Computed values

Within r²SCAN+DMFT at 600 K with a fixed double counting, paramagnetic, with an assumed rate for phonons, LaCo2AsN (space group Cmcm) (remark: with mostly assumed scattering) is found to have an electrical resistivity at 600 K from dynamical mean-field theory of 105 uOhm cm.
Within Boltzmann equation in r²SCAN, CuInSeS (space group I2_12_12_1) (temperature: 300) is found to have an average lattice thermal conductivity at 300 K from the Boltzmann transport equation with r2SCAN of 6.33 W/mK, a minimum over directions of the lattice thermal conductivity κl at 300 K from r2SCAN Boltzmann transport of 6.16 W/mK, a κph anisotropy ratio (max/min, 300 K, r2SCAN-BTE) of 1.05, a ⟨Γ/ω⟩ (phonon BTE, r2SCAN, 300 K) of 2.87 % and a ratio of coherence conductivity κc to total lattice thermal conductivity κL at 300 K (BTE with the r2SCAN functional) of 1.68 %.
Within r²SCAN, for one domain at 0 K, half-Heusler NbCoGe is found to have an abs(d33) of 0.0 pC/N.
Within derived from AMSET without the carriers' screening of phonons (r²SCAN's bands fitted to HSE06's, with spin-orbit coupling), and from the phonons' Boltzmann equation (r²SCAN), Cu2ZnGeTe2S2 (space group C2) is found to have a maximum figure of merit zT under electron doping at 300 K based on the computed lattice thermal conductivity of 0.0614.
Within DFT-r2SCAN, triclinic CaSi2O5(211) surface is found to have a surface energy of 0.8 J m⁻².
Within r²SCAN+rVV10, Cs2Mg3Te4(123) surface (space group Ibam) is found to have a surface energy of 0.3 J m⁻².
Within DFT-r2SCAN, La2AlTe (space group Cmcm) (remark: without scattering by electrons or spins; metallic, and in good metals electrons carry most of the heat; the lattice part leaves out scattering by electrons, so may be too high) is found to have a lattice thermal conductivity along the a axis at 300 K from the Boltzmann transport equation with r2SCAN of 10.10 W/mK, a κ_lat,b (300 K, BTE, r2SCAN) of 2.89 W/mK, a c-axis lattice thermal conductivity at 300 K from the Boltzmann transport equation with r2SCAN of 9.45 W/mK, a directionally averaged lattice thermal conductivity κl at 300 K for a monoisotopic composition (Peierls–Boltzmann equation, r2SCAN) of 7.57 W/mK and a largest eigenvalue of κ_lat (r2SCAN, phonon BTE, T = 300 K) of 10.10 W/mK.
Within r²SCAN+rVV10, Cd4TeS3 (space group R3m) is found to have a shear modulus G of 15 GPa and a Young's modulus of elasticity of 42 GPa.
CuFeAu2O4 (space group P2/m) was studied in r²SCAN+U, where its crystallographic density Dx equals 9.88 g/cm3, its energy relative to competing phases equals 24 meV per atom and its electronic density of states at the Fermi level N(EF) equals 0.35 per eV per atom.
Bi3Te2 (space group R-3m) was studied in Meep, on r²SCAN+rVV10, where its wire-grid polarizer extinction ratio at 248 nm equals 10.7 dB and its wire grid polarizer transmission (248 nm) equals 37 %.
Within DFT-r2SCAN, Mg3Nb2O8 (space group Cmce) is found to have a net spin moment of 0.0 μB per atom.
double perovskite Ba2InTaO6 was studied in r²SCAN+rVV10, where its crystallographic density Dx equals 7.80 g/cm3, its energy relative to competing phases equals -78 meV per atom and its energy of cohesion equals 6.31 eV per atom.